Computed values

Compound & Symmetry & Method & Calculated VBM–CBM gap [eV] \\
\hline
Ti4MnSe8 & R-3m & HSE06 & 0.0 \\